First-principles data

[transition-state theory on r2SCAN+rVV10] non-crystalline Al2O3 with 7.2 surface OH groups per square nanometer, reaction O-H* + MoCl5 → O-MoCl4* + HCl at a full inhibitor layer of butylsilane (bound by SiH3(nBu) + H* → SiC4H11* + H2; 2.7 per nm²), less one molecule per cell,, 1.11 nm² slab cell, gas phase at 10 Pa (remark: not checked against measurements; one patch of a glass that a learned potential made; the slab has a lower form; with estimated vibrations): Arrhenius activation energy Ea with the adsorbed state as initial state, T = 400 °C = 0.93 eV, log10 of the prefactor of the reaction from the adsorbed state in s⁻¹ at 400 °C = 13.2, log k (base 10, k in s⁻¹) for the surface reaction from the adsorbed state at 400 °C = 6.2, lg(k_rev/s⁻¹), T = 400 °C = 11.2, log10 of the reaction probability at 400 °C = -2.9
[transition-state theory on rev-vdW-DF2//r2SCAN+rVV10] non-crystalline SiO2 with 4.1 surface OH groups per square nanometer, reaction O-H* + MoO2Cl2 → O-MoO2Cl* + HCl at a full inhibitor layer of dichlorodimethylsilane (bound by SiMe2Cl2 + H* → SiC2H6Cl* + HCl; 2.8 per nm²), 1.45 nm² slab cell, gas phase at 10 Pa (remark: not checked against measurements; one patch of a glass that a learned potential made; the slab has a lower form; with estimated vibrations): Arrhenius activation energy Ea with the adsorbed state as initial state, T = 400 °C = 0.81 eV, log k (base 10, k in s⁻¹) for the surface reaction from the adsorbed state at 400 °C = 5.7, lg(k_rev/s⁻¹), T = 400 °C = 11.5, log10 of the reaction probability at 400 °C = -9.0
[transition-state theory on r2SCAN+rVV10] bare (110) face of tungsten, reaction Hf(MeCp)2Me(OMe) → C14H19HfO* + H* (by C-H scission; Hf(MeCp)2Me(OMe) = methoxo(methyl)bis(methylcyclopentadienyl)hafnium) at a full inhibitor layer of ethanol (bound by EtOH → C2H5O* + ½ H2; 6.7 per nm²), 1.48 nm² slab cell, gas phase at 10 Pa (remark: not checked against measurements; an unconfirmed saddle; its electronic state is in doubt; the inhibitors move aside, over an unknown barrier; with estimated vibrations): Arrhenius activation energy Ea with the adsorbed state as initial state, T = 250 °C = 2.47 eV, log10 of the prefactor of the reaction from the adsorbed state in s⁻¹ at 250 °C = 10.7, log k (base 10, k in s⁻¹) for the surface reaction from the adsorbed state at 250 °C = -13.1, log10 of the reaction probability at 250 °C = -26.1
[transition-state theory on r2SCAN+rVV10] bare (0001) face of ruthenium, reaction Hf(NMe2)4 → C8H23HfN4* + H* (by C-H scission; Hf(NMe2)4 = tetrakis(dimethylamido)hafnium) at a full inhibitor layer of 1-hexyne (bound by BuCCH → C6H9* + ½ H2; 6.3 per nm²), less one molecule per cell,, 1.57 nm² slab cell, gas phase at 10 Pa (remark: not checked against measurements; from a constrained structure, not a true saddle; with estimated vibrations): Arrhenius activation energy Ea with the adsorbed state as initial state, T = 250 °C = 3.59 eV, log10 of the prefactor of the reaction from the adsorbed state in s⁻¹ at 250 °C = 8.6, log k (base 10, k in s⁻¹) for the surface reaction from the adsorbed state at 250 °C = -25.9, log10 of the reaction probability at 250 °C = -40.3
[transition-state theory on HSE06-D3(BJ)//r2SCAN+rVV10] non-crystalline HfO2 with 6.7 surface OH groups per square nanometer, reaction [C4H9S]* + HfI4 → I* + [C4H9S]HfI3 at a full inhibitor layer of butanethiol (bound by BuSH + OH* → C4H9S* + H2O; 3.3 per nm²), 1.19 nm² slab cell, gas phase at 10 Pa (remark: not checked against measurements; from a constrained structure, not a true saddle; one patch of a glass that a learned potential made; with estimated vibrations): Arrhenius activation energy Ea with the adsorbed state as initial state, T = 250 °C = 0.75 eV, log k (base 10, k in s⁻¹) for the surface reaction from the adsorbed state at 250 °C = 5.9, log10 of the reaction probability at 250 °C = 0.0
[transition-state theory on ωB97M-V//r2SCAN+rVV10] a-Si3N4 surface bearing 4.3 NH2 groups and 4.3 NH groups per nm², reaction [C4H7O2]* + Mo(CO)6 → [C4H7O2]Mo(CO)5* + CO at a full inhibitor layer of butanoic acid (bound by nPrCOOH + NH2* → C4H7O2* + NH3; 4.3 per nm²), less one molecule per cell,, 1.16 nm² slab cell, gas phase at 10 Pa (remark: not checked against measurements; its edge-sharing tetrahedra may be unusually reactive; one patch of a glass that a learned potential made; the slab has a lower form; with estimated vibrations): Arrhenius activation energy Ea with the adsorbed state as initial state, T = 250 °C = 1.32 eV, log k (base 10, k in s⁻¹) for the surface reaction from the adsorbed state at 250 °C = -0.4, lg(k_rev/s⁻¹), T = 250 °C = 8.0, log10 of the reaction probability at 250 °C = -11.2
[transition-state theory on r2SCAN+rVV10] clean TiN(100), reaction [C4H9S]* + MoCl5 → Cl* + [C4H9S]MoCl4 at a full inhibitor layer of butanethiol (bound by BuSH → C4H9S* + ½ H2; 5.6 per nm²), less one molecule per cell,, 1.78 nm² slab cell, gas phase at 10 Pa (remark: not checked against measurements; from a constrained structure, not a true saddle; the adsorbed precursor is ionized, so this holds only at about one per cell; the reference layer relaxed to a lower form; the top may be a constrained point on the way into the layer; with estimated vibrations): Arrhenius activation energy Ea with the adsorbed state as initial state, T = 400 °C = 0.62 eV, log10 of the prefactor of the reaction from the adsorbed state in s⁻¹ at 400 °C = 12.2, log k (base 10, k in s⁻¹) for the surface reaction from the adsorbed state at 400 °C = 7.5
[transition-state theory on optB88-vdW//r2SCAN+rVV10] bare Mo(110), reaction Ru(chd)(CO)3 → Ru(CO)3* + chd* (Ru(chd)(CO)3 = tricarbonyl(1,3-cyclohexadiene)ruthenium), 1.12 nm² cell, gas at 10 Pa (remark: r2SCAN+rVV10 missed its lab check on sticking probabilities; from a constrained structure, not a true saddle; with estimated vibrations): Arrhenius activation energy Ea with the adsorbed state as initial state, T = 250 °C = 0.95 eV, log k (base 10, k in s⁻¹) for the surface reaction from the adsorbed state at 250 °C = 4.0, lg(k_rev/s⁻¹), T = 250 °C = -0.4, log10 of the reaction probability at 250 °C = 0.0